{"formula": "α-cristobalite SiO2(101) at a surface fluorine density of 4.9 nm⁻²", "case": "ligand transfer F* + Al(C2H5)3 → C2H5* + AlF(C2H5)2, which hands C2H5 to a top Si atom (originally bonded to 3 O and 1 F), 1.63 nm² slab cell", "xc": "rev-vdW-DF2//r²SCAN+rVV10", "remark": "r2SCAN+rVV10 missed its lab check on barriers; a higher saddle may lie on the way", "activation energy from the adsorbed state [eV]": 0.77, "energy of the transition state relative to the isolated reactants [eV]": 0.23, "E_TS − E_products(ads) [eV]": 1.50, "highest overall barrier between any state and a later state, with the desorption step counted [eV]": 0.77}